{"compound": "orthorhombic TaFeB₃", "space_group": "Cmcm, No. 63", "method": "r²SCAN", "enthalpy of formation [eV atom⁻¹]": -0.5}
{"compound": "cubic Ca₂OsH₆", "space_group": "Fm3̄m, No. 225", "method": "r²SCAN", "enthalpy of formation [eV atom⁻¹]": -0.7}
{"compound": "triclinic V₄O₇F₅", "space_group": "P1, No. 1", "method": "r²SCAN+U", "enthalpy of formation [eV atom⁻¹]": -2.6}
{"compound": "Cu2VO5", "space_group": "Pnnm", "method": "HSE06", "enthalpy of formation [eV atom⁻¹]": -1.3}
{"compound": "tetragonal PdInSb", "space_group": "P4₂/mmc, No. 131", "method": "r²SCAN+rVV10", "enthalpy of formation [eV atom⁻¹]": -0.4}
{"compound": "monoclinic YAu₃Ga₂", "space_group": "C2/m, No. 12", "method": "r²SCAN", "enthalpy of formation [eV atom⁻¹]": -0.6}
{"compound": "monoclinic niobium diarsenide", "space_group": "C2/m, No. 12", "method": "r²SCAN", "enthalpy of formation [eV atom⁻¹]": -0.6}
{"compound": "AgVCl5", "space_group": "P-1", "method": "r²SCAN", "enthalpy of formation [eV atom⁻¹]": -1.2}